We ran PBEsol on Ag1 K1 Na2 O2 (I4mm) and found that its me* is 0.70 m0.